Calculated properties

| Crystal | Symmetry | System | Method | Remark | Result |
|---|---|---|---|---|---|
| pyrochlore Hg2Cu2SF6 | - | - | r2SCAN | - | quadrupole coupling size (Hg) 513 MHz; highest NQR line (Hg) 256 MHz |
| tetragonal ZnLaSbO | P4/nmm | Ho(La) center, defect formation energy minimized over growth conditions | r²SCAN with HSE06 band edges | - | formation energy with Fermi level in mid gap 0.25 eV |
| rhombohedral magnesium cyanamide | R-3m | vanadium at the Mg position, defect formation energy minimized over growth conditions | r²SCAN with HSE06 band edges | - | formation energy with Fermi level at valence band top (charge +3) 0.60 eV; formation energy with Fermi level at valence band top (charge +2) -0.08 eV; formation energy with Fermi level at valence band top (charge +1) 0.32 eV |
| PdPtSb | P4/nmm | - | r2SCAN | - | field gradient Vzz (Pt) 5.04 ×10²¹ V/m²; field gradient's asymmetry (Pt) 0.00 |
| rhombohedral PtRh2Y4 | R-3m | - | r2SCAN | - | field gradient Vzz (Pt) -1.04 ×10²¹ V/m²; field gradient's asymmetry (Pt) 0.00 |
| tetragonal Bi2OS2 | P4/nmm | F(O) center, defect formation energy minimized over growth conditions | r²SCAN+rVV10 with HSE06 band edges | further charges may be stable | formation energy with Fermi level at valence band top (charge 0) 0.25 eV |
| Ru (10-11) [P6_3/mmc]/SiO2 (10-10) [P3_221] interface | - | - | r²SCAN+rVV10 | this method failed a lab check: work of separation | work of separation 1.93 J/m² |
| trigonal OsAcSrO6 | P-31c | - | r2SCAN | - | spin wave stiffness 731 meV Å²; exchange stiffness 2.1 pJ/m |